DFT results

crystal & method & remark & minimum energy thermochemically required for the reaction at 0 K [eV] \\
\hline
gas-phase DEA reaction SiH$_3$I + e⁻ → SiH$_2$I⁻ + H & ωB97M-V//ωB97X-D3(BJ) & not checked against measurements & 1.57 \\
the gas-phase dissociative electron attachment e⁻ + AlH(vinyl) → AlH⁻ + C2H3 & r2SCAN-D4//ωB97X-D3(BJ) & not checked against measurements & 2.03 \\
gas-phase ion-pair formation e⁻ + Si(OEt)2 → Si(OEt)⁺ + OEt⁻ + e⁻ & ωB97M-V//ωB97X-D3(BJ) & not checked against measurements & 9.13 \\
gas-phase dissociative ionization e⁻ + AsH(iPr) → AsH⁺ + iPr + 2 e⁻ & r2SCAN-D4//ωB97X-D3(BJ) & not checked against measurements & 11.91 \\
non-resonant production of the fragment ion pair Cu⁺ + O$_2$CH⁻ by electron impact on gaseous Cu(O$_2$CH) & PBE0-D3(BJ)//ωB97X-D3(BJ) & not checked against measurements & 7.98 \\
gas-phase DEA reaction PtF$_6$ + e⁻ → PtF$_5$⁻ + F & B2GP-PLYP-D3(BJ)//ωB97X-D3(BJ) & not checked against measurements & -3.51 \\
CO + S⁻ channel of DEA to gaseous COS & PBE0-D3(BJ)//ωB97X-D3(BJ) & not checked against measurements & 1.43 \\
gas-phase EI fragmentation pathway PO$_2$ + e⁻ → PO + O⁺ + 2e⁻ & PBE0-D3(BJ)//ωB97X-D3(BJ) & not checked against measurements & 18.98 \\
gas-phase dissociative ionization e⁻ + GaMe(NMe2) → Ga(NMe2)⁺ + CH3 + 2 e⁻ & CCSD(T)//ωB97X-D3(BJ) & not checked against measurements & 8.62 \\
gas-phase DEA reaction InHFCl + e⁻ → InHCl⁻ + F & r2SCAN-D4//ωB97X-D3(BJ) & not checked against measurements & 2.65 \\
gas-phase dissociative electron attachment e⁻ + BMe2(NEtMe) → BMe(NEtMe) + CH3⁻ & B2GP-PLYP-D3(BJ)//ωB97X-D3(BJ) & not checked against measurements & 4.29 \\
gas-phase electron-impact dissociative ionization e + Fe(PF$_3$)$_3$ → Fe(PF$_3$)$_2$⁺ + PF$_3$ + 2e & PBE0-D3(BJ)//ωB97X-D3(BJ) & not checked against measurements & 7.81 \\